AgCdZnTe₃ [P-3m1], (10-12) surface by r2SCAN+rVV10 → surface energy 0.3 J/m^2
HfW₇ [Im-3m], Mo at infinite dilution by r2SCAN → dilute heat of solution of Mo -0.97 eV, enthalpy of solution of Mo at saturation -0.95 eV, volume change per Mo solute atom -3.4 Å3
2H-CuInO2 [P63/mmc], (10-10) surface by r2SCAN → E_vac − E_VBM 5.1 eV
β-beryllium oxide, interstitial Ne atom by the study of a defect (r2SCAN, against HSE06's band edges) → ΔEf of the defect at midgap under optimal growth conditions for its formation 5.30 eV, formation energy of the interstitial with the Fermi level at midgap, referenced to the pure element 5.30 eV
NaSr₃Fe₈As₈ [C2/m] by r2SCAN → maximum local magnetic moment 2.87 μB, μ_0M_s 0.00 T, magnitude of the spin polarization at the Fermi level 0.00 %, energy gain of the FM state over the most stable alternative spin configuration -226 meV per magnetic atom
MgBe₂N₂ [P-3m1] by r2SCAN → modulus of elasticity in shear 182 GPa, Young's modulus E 418 GPa
CoAlSi [F-43m], (331) surface, non-spin-polarized by r2SCAN → surface energy 1.8 J/m^2
KInO2 [Pbca] by HSE06 → calculated energy band gap 3.3 eV
InWO4F [C2/c], interstitial H by the study of a defect (r2SCAN, against HSE06's band edges, with one trapped carrier's self-interaction removed) → ΔEf of the defect at midgap under optimal growth conditions for its formation 0.03 eV
Pd₂CuSb [Fm-3m], (221) surface by r2SCAN → E_vac − EF 4.6 eV
Y₂Ge₅ [Pmmn], (013) surface by r2SCAN → surface energy 0.9 J/m^2
La₄₇MgNi₁₅O [Cm] by r2SCAN (remark: the magnetic order is undecided) → maximum local magnetic moment 0.10 μB, μ_0M_s 0.02 T, magnitude of the spin polarization at the Fermi level 2 %